DFT results

polar orthorhombic ZrO2 with Ce substituting for 6.25% of the cations, σ = 0, Zr30Ce2O64 SQS (one configuration), monodomain, direction 1 = longest axis, direction 3 = +P defined from the fluorite structure | r2SCAN (remark: not checked against measurements) | C44 83 GPa | C55 78 GPa | C66 114 GPa
polar orthorhombic (Pca21) Hf0.5Zr0.5O2 with Sc on 3.12% of the cation sites and P on 3.12% of the cation sites, stress-free, one quasi-random Hf15Zr15ScPO64 cell, single domain, axis 1 the long one and 3 along the polarization as counted from fluorite | r2SCAN+rVV10 (remark: not checked against measurements) | C44 87 GPa | C55 82 GPa | C66 118 GPa